FeCoSi (Pnma, No. 62) by r²SCAN -> largest atomic moment 2.61 μB, magnetisation 1.21 T, size of the spin polarisation at Fermi level 46 %, lead of parallel spins over the best other order 41 meV per magnetic atom